First-principles data

beta-Ga2O3 (space group C2/m), interstitial Ga, net spin 0 μB at charge +3 and 1 μB at charge +2 | DFT-HSE06 (remark: one charge is never the lowest (negative U); such energies were too low in their lab check) | vertical absorption energy for exciting an electron from the defect at charge +2 to the conduction band 2.14 eV
monoclinic hafnium oxide (space group P2₁/c, monoclinic), Ir at an interstitial site, spin magnetic moments of 0 and 1 μB in charge states +1 and 0, respectively | DFT-r2SCAN (remark: one charge is never the lowest (negative U); such energies were too low in their lab check) | vertical absorption energy for exciting an electron from the defect at charge 0 to the conduction band 2.42 eV
monoclinic zirconia (space group P2₁/c, monoclinic), Hg replacing Zr, overall spin moment 0 μB when the defect charge is 0, 1 μB when it is -1, metastable arrangement when it is 0 | DFT-HSE06 (remark: a lower electronic state was found; one charge is never the lowest (negative U); the host also self-traps holes; such energies were too low in their lab check) | vertical hole photoionization energy of the defect in charge state 0 2.11 eV
InGaZnO₄ (IGZO) (space group P2/m, monoclinic), W replacing In, cation-ordered model, 6-fold O-coordinated In site, mean neighbour distance 2.19 Å, spin moment 1 μB at charge +2 and 2 μB at charge +1 | DD-r²SCAN (remark: such values missed their lab check) | vertical absorption energy for exciting an electron from the defect at charge +1 to the conduction band 2.02 eV | E_em^vert (h⁺ capture, initial q = +1) 2.06 eV
4H-silicon carbide, F replacing C, quasi-cubic (k) C site, total magnetic moment 1 μB for q = 0 and 0 μB for q = -1, metastable configuration for q = -1 | DFT-r2SCAN (remark: one charge would lose its carrier to a band; such energies were too low in their lab check) | vertical absorption energy for exciting an electron from the defect at charge -1 to the conduction band 0.38 eV | E_em^vert (h⁺ capture, initial q = -1) 2.22 eV
corundum (alumina), Ir at an interstitial site, spin magnetic moments of 0 and 1 μB in charge states -1 and -2, respectively | DD-r²SCAN (remark: the same atoms are lower as another defect; such values missed their lab check) | vertical absorption energy for exciting an electron from the defect at charge -2 to the conduction band 4.92 eV | E_em^vert (h⁺ capture, initial q = -2) 5.23 eV
zinc-blende SiGe (space group F-43m), B on Si's site next to a vacancy of Ge, an ordered alloy, net spin 0 μB at charge -1 and 1 μB at charge -2 | HISS (remark: the same atoms are lower as another defect; the spin is unsure; a lower electronic state was found; the pair isn't bound at some charges; such values missed their lab check) | vertical absorption energy for exciting an electron from the defect at charge -2 to the conduction band 0.44 eV | E_em^vert (h⁺ capture, initial q = -2) 0.91 eV
β-silicon nitride, Au at an interstitial site, spin magnetic moments of 1 and 0 μB in charge states -2 and -3, respectively | DFT-HSE06 (remark: one charge is never the lowest (negative U); such energies were too low in their lab check) | vertical absorption energy for exciting an electron from the defect at charge -3 to the conduction band 1.77 eV | E_em^vert (h⁺ capture, initial q = -3) 4.00 eV
Si (silicon), Cl–S defect pair (Clᵢ–S_{Si}), spin magnetic moments of 0 and 1 μB in charge states +1 and 0, respectively | DD-r²SCAN (remark: it has rearranged away from the named sites; such values missed their lab check) | vertical absorption energy for exciting an electron from the defect at charge 0 to the conduction band 0.71 eV | E_em^vert (h⁺ capture, initial q = 0) 0.44 eV
low quartz (silica), H–Ga defect pair (Hᵢ–Ga_{Si}), spin magnetic moments of 0 and 1 μB in charge states 0 and -1, respectively | DFT-HSE06 (remark: it has rearranged away from the named sites; one charge is never the lowest (negative U); such energies were too low in their lab check) | vertical absorption energy for exciting an electron from the defect at charge -1 to the conduction band 3.28 eV | E_em^vert (h⁺ capture, initial q = -1) 4.54 eV
zinc-blende InP (space group F-43m), Ir on In's site, net spin 2 μB at charge 0 and 3 μB at charge -1 | DFT-r2SCAN (remark: the spin is unsure; such energies were too low in their lab check) | vertical absorption energy for exciting an electron from the defect at charge -1 to the conduction band 0.31 eV | E_em^vert (h⁺ capture, initial q = -1) 0.72 eV | vertical hole photoionization energy of the defect in charge state 0 1.01 eV
AlN (aluminum nitride), N monovacancy, spin magnetic moments of 0 and 1 μB in charge states -1 and -2, respectively | HISS (remark: the spin is unsure; a lower electronic state was found; such values missed their lab check) | vertical absorption energy for exciting an electron from the defect at charge -2 to the conduction band 1.74 eV | E_em^vert (h⁺ capture, initial q = -2) 4.88 eV
GaN (gallium nitride), vacancy–Sc defect pair (V_{N}–Sc_{Ga}), spin magnetic moments of 1 and 2 μB in charge states 0 and -1, respectively | HISS (remark: the spin is unsure; such values missed their lab check) | vertical absorption energy for exciting an electron from the defect at charge -1 to the conduction band 1.21 eV | E_em^vert (h⁺ capture, initial q = -1) 2.85 eV
HfSiO₄ (hafnium silicate) (space group I4₁/amd, tetragonal), P replacing Si, spin magnetic moments of 1 and 0 μB in charge states -2 and -3, respectively | HISS (remark: one charge is never the lowest (negative U); it has rearranged away from the named sites; such values missed their lab check) | vertical absorption energy for exciting an electron from the defect at charge -3 to the conduction band 3.95 eV | E_em^vert (h⁺ capture, initial q = -3) 4.26 eV
zinc-blende GaP (space group F-43m), O on P's site next to Zn on Ga's site, net spin 1 μB at charge -1 and 0 μB at charge -2 | DD-r²SCAN (remark: one charge is never the lowest (negative U); the pair isn't bound at some charges; such values missed their lab check) | vertical absorption energy for exciting an electron from the defect at charge -2 to the conduction band 1.65 eV | E_em^vert (h⁺ capture, initial q = -2) 0.70 eV
Ge (germanium), substitutional Cr dopant, spin magnetic moments of 3 and 4 μB in charge states -1 and -2, respectively | DFT-HSE06 (remark: this level is far from its measurements; such energies were too low in their lab check) | vertical absorption energy for exciting an electron from the defect at charge -2 to the conduction band 0.15 eV | E_em^vert (h⁺ capture, initial q = -2) 0.64 eV